the reaction of adsorbed NH<sub>3</sub> with adsorbed O to produce adsorbed NH<sub>2</sub> and OH on the Mo/N-terminated (001) surface of β-Mo<sub>2</sub>N was studied in harmonic transition-state theory on RPBE//rev-vdW-DF2, where its log10 of the reverse rate constant in s⁻¹ at 300 °C, per site at unit coverages equals 13.1.
Within harmonic transition-state theory on RPBE//rev-vdW-DF2, the reaction Al(C2H5)2* + TiBr4* → Al(C2H5)2Br* + TiBr3* on Al-terminated γ-TiAl(110) (remark: may include the slab's own magnetism; the program warned about an electronic state; a reactant or product has no intact minimum) is found to have a log10 of the reverse rate constant in s⁻¹ at 300 °C, per site at unit coverages of 10.0.
Within harmonic transition-state theory on r2SCAN+rVV10//rev-vdW-DF2, the reaction Al(acac)(CH3)2* → Al(CH3)2* + acac* on Rh(111) (acac: acetylacetonate) (remark: the same calculation in rev-vdW-DF2 missed its lab check on barriers; the slab's lower magnetic state isn't used) is found to have a log10 of the reverse rate constant in s⁻¹ at 300 °C, per site at unit coverages of 10.4 and a log₁₀ of the surface reaction probability per collision from the gas phase at 300 °C of 0.0.
Within harmonic transition-state theory on r2SCAN+rVV10//rev-vdW-DF2, the loss of one F atom from adsorbed MoF<sub>5</sub> to the Mo(110) surface, leaving MoF<sub>4</sub>* and F*, at a boron precoverage of 23.2 atoms per nm² (surface cell area 1.12 nm²) (remark: the same calculation in rev-vdW-DF2 missed its lab check on clean surfaces' barriers; an adsorbed state may be short-lived; a ligand has nearly left the adsorbed molecule; the saddle has no imaginary mode on a rigid slab) is found to have a log10 of the reverse rate constant in s⁻¹ at 300 °C, per site at unit coverages of -0.5.
the reaction N2H4* → 2 NH2* on Ru(0001) precovered with 1.9 (EtCp) per nm² (surface cell area 1.59 nm²) was studied in harmonic transition-state theory on RPBE//rev-vdW-DF2, where its log10 of the reverse rate constant in s⁻¹ at 300 °C, per site at unit coverages equals -6.8.
Within harmonic transition-state theory on RPBE//rev-vdW-DF2, CH<sub>3</sub>N(C)CH<sub>2</sub>CHNC(a) → CH<sub>3</sub>N(C)CH<sub>2</sub>CH(a) + CN(a), CoAl(110), Al/Co termination (remark: the program warned about an electronic state) is found to have a log10 of the reverse rate constant in s⁻¹ at 300 °C, per site at unit coverages of 1.5.
Within harmonic transition-state theory on rev-vdW-DF2, AlH(CH<sub>3</sub>)<sub>2</sub>Br_ads → Al(CH<sub>3</sub>)<sub>2</sub>Br_ads + H_ads on aluminum-terminated Al<sub>3</sub>Ti(110) (remark: this method missed its lab check on barriers; an adsorbate has partly split) is found to have a log10 of the reverse rate constant in s⁻¹ at 300 °C, per site at unit coverages of 12.7.
Within harmonic transition-state theory on RPBE//rev-vdW-DF2, C<sub>2</sub>H<sub>6</sub>(a) → C<sub>2</sub>H<sub>5</sub>(a) + H(a) on CoSi(100)-Co/Si is found to have a log10 of the reverse rate constant in s⁻¹ at 300 °C, per site at unit coverages of 9.5 and a log₁₀ of the surface reaction probability per collision from the gas phase at 300 °C of -10.7.
the reaction Al(C2H5)* + H* → Al* + C2H6* on Al-terminated RuAl(100) was studied in harmonic transition-state theory on RPBE//rev-vdW-DF2, where its log10 of the reverse rate constant in s⁻¹ at 300 °C, per site at unit coverages equals -3.1.
Within harmonic transition-state theory on optB88-vdW//rev-vdW-DF2, SiHI<sub>2</sub>_ads → SiI<sub>2</sub>_ads + H_ads on silicon-terminated NbSi<sub>2</sub>(10-12) (remark: the same calculation in rev-vdW-DF2 missed its lab check on barriers; the surface itself rearranges) is found to have a log10 of the reverse rate constant in s⁻¹ at 300 °C, per site at unit coverages of 8.8.
Within harmonic transition-state theory on rev-vdW-DF2, CO<sub>2</sub>* dissociation to CO* + O* on Si-terminated PtSi(011) (cell axes ordered b < a < c) (remark: this method missed its lab check on barriers; the surface itself rearranges) is found to have a log10 of the reverse rate constant in s⁻¹ at 300 °C, per site at unit coverages of 11.7.
the reaction SiCl2I* → SiCl2* + I* on Ni-terminated δ-Ni2Si(100) (axes b < a < c) was studied in harmonic transition-state theory on optB88-vdW//rev-vdW-DF2 (remark: the same calculation in rev-vdW-DF2 missed its lab check on barriers), where its log10 of the reverse rate constant in s⁻¹ at 300 °C, per site at unit coverages equals 7.8.
SiBr<sub>2</sub>(a) → SiBr(a) + Br(a) on the Si-terminated (112) face of the tetragonal polymorph of MoSi<sub>2</sub> was studied in harmonic transition-state theory on optB88-vdW//rev-vdW-DF2 (remark: the same calculation in rev-vdW-DF2 missed its lab check on barriers; the surface itself rearranges), where its log10 of the reverse rate constant in s⁻¹ at 300 °C, per site at unit coverages equals 8.4.
Within harmonic transition-state theory on RPBE//rev-vdW-DF2, the elementary step Co(CH<sub>2</sub>CHCH<sub>2</sub>)(CO)<sub>3</sub>* + * → Co(CH<sub>2</sub>CHCH<sub>2</sub>)(CO)<sub>2</sub>* + CO* on Si-terminated CoSi<sub>2</sub>(111) is found to have a log10 of the reverse rate constant in s⁻¹ at 300 °C, per site at unit coverages of -2.9 and a log₁₀ of the surface reaction probability per collision from the gas phase at 300 °C of -16.4.
the reaction Al(dmap)Cl2* → AlCl2* + dmap* on Al/Ni-terminated NiAl(110) (dmap: 1-dimethylamino-2-propoxide) was studied in harmonic transition-state theory on rev-vdW-DF2 (remark: this method missed its lab check on barriers; DFT didn't follow the whole path), where its log10 of the reverse rate constant in s⁻¹ at 300 °C, per site at unit coverages equals 8.7 and its log₁₀ of the surface reaction probability per collision from the gas phase at 300 °C equals -0.8.
Within harmonic transition-state theory on rev-vdW-DF2, the formation of HCHO* and an adsorbed hydrogen atom from CH<sub>2</sub>OH* on silicon-terminated C49-type TiSi<sub>2</sub>(021) (Miller indices for a < c < b) (remark: this method missed its lab check on barriers; the surface itself rearranges) is found to have a log10 of the reverse rate constant in s⁻¹ at 300 °C, per site at unit coverages of 3.9.